{"compound": "SrCu4As2", "space_group": "R-3m", "method": "derived from VASP (r2SCAN) and from the RPA on formation and cohesion (on r2SCAN's orbitals)", "excess of the RPA's formation energy over the functional's [eV per atom]": -0.01}
{"compound": "orthorhombic PbHfF₆", "space_group": "Cmme, no. 67", "method": "derived from our DFT code (r2SCAN) and from the RPA on formation and cohesion (on r2SCAN's orbitals)", "excess of the RPA's formation energy over the functional's [eV per atom]": 0.13}
{"compound": "B2 ScIr", "method": "derived from VASP (r2SCAN) and from the RPA on formation and cohesion (on r2SCAN's orbitals)", "excess of the RPA's formation energy over the functional's [eV per atom]": 0.04}